DFT results

[PET-OMAD-S (machine-learned potential)] Ta2W2Re (I4mm): elastic constant C44 = 103.8 GPa, Poisson's ratio (Hill average) = 0.328, longitudinal speed of sound in a polycrystal = 4.554 km/s, transverse speed of sound in a polycrystal = 2.303 km/s, elastic Debye temperature = 304.1 K
[PET-OMAD-S (machine-learned potential)] Si3Ge11 (R3m): elastic constant C44 = 37.43 GPa, Poisson's ratio (Hill average) = 0.247, Vickers hardness (empirical estimate) = 6.373 GPa, longitudinal speed of sound in a polycrystal = 5.144 km/s, transverse speed of sound in a polycrystal = 2.983 km/s, elastic Debye temperature = 351.3 K
[MACE-MPA-0 (machine-learned potential)] Cu₃BS₄ (#121): elastic constant C44 = 41.18 GPa, Poisson's ratio (Hill average) = 0.343, longitudinal speed of sound in a polycrystal = 5.625 km/s, transverse speed of sound in a polycrystal = 2.751 km/s, elastic Debye temperature = 364.7 K
[PET-OMat-S (machine-learned potential)] LaCo2Al (R-3m): elastic constant C44 = 23.71 GPa, Poisson's ratio (Hill average) = 0.313, longitudinal speed of sound in a polycrystal = 4.355 km/s, transverse speed of sound in a polycrystal = 2.273 km/s, elastic Debye temperature = 284.7 K
[PET-OMAD-S (machine-learned potential)] AgCuAl2Se4 (I-42m): elastic constant C44 = 29.67 GPa, Poisson's ratio (Hill average) = 0.346, longitudinal speed of sound in a polycrystal = 4.356 km/s, transverse speed of sound in a polycrystal = 2.112 km/s, elastic Debye temperature = 249.8 K
[PET-OMAD-S+D3(BJ) (machine-learned potential)] Al₅As₂Sb₃ (#119): elastic constant C44 = 41.30 GPa, Poisson's ratio (Hill average) = 0.283, Vickers hardness (empirical estimate) = 4.664 GPa, longitudinal speed of sound in a polycrystal = 4.928 km/s, transverse speed of sound in a polycrystal = 2.712 km/s, elastic Debye temperature = 304.9 K
[PET-OMat-S (machine-learned potential)] TaIr2Cu (I4/mmm): elastic constant C44 = 131.9 GPa, Poisson's ratio (Hill average) = 0.332, longitudinal speed of sound in a polycrystal = 4.653 km/s, transverse speed of sound in a polycrystal = 2.336 km/s, elastic Debye temperature = 318.1 K
[MACE-MPA-0 (machine-learned potential)] Ba2MgCu (R3m): elastic constant C44 = 5.41 GPa, Poisson's ratio (Hill average) = 0.262, longitudinal speed of sound in a polycrystal = 2.196 km/s, transverse speed of sound in a polycrystal = 1.248 km/s, elastic Debye temperature = 119.1 K
[SevenNet-l3i5 (machine-learned potential)] GaAl2N2P (P3m1): elastic constant C44 = 39.35 GPa, Poisson's ratio (Hill average) = 0.324, Vickers hardness (empirical estimate) = 6.486 GPa, longitudinal speed of sound in a polycrystal = 6.667 km/s, transverse speed of sound in a polycrystal = 3.405 km/s, elastic Debye temperature = 475.3 K
[PBEsol] LiSr2CuBi2 (P-6m2): elastic constant C44 = 28.42 GPa, Poisson's ratio (Hill average) = 0.206, longitudinal speed of sound in a polycrystal = 3.391 km/s, transverse speed of sound in a polycrystal = 2.063 km/s, elastic Debye temperature = 224.8 K
[PBEsol] strontium calcium gold antimonide SrCaAuSb (#216): elastic constant C44 = 19.51 GPa, Poisson's ratio (Hill average) = 0.276, longitudinal speed of sound in a polycrystal = 3.419 km/s, transverse speed of sound in a polycrystal = 1.903 km/s, elastic Debye temperature = 209.6 K
[PBEsol] LiAg₂SbTe₄ (#121): elastic constant C44 = 11.31 GPa, Poisson's ratio (Hill average) = 0.380, longitudinal speed of sound in a polycrystal = 2.808 km/s, transverse speed of sound in a polycrystal = 1.235 km/s, elastic Debye temperature = 130.5 K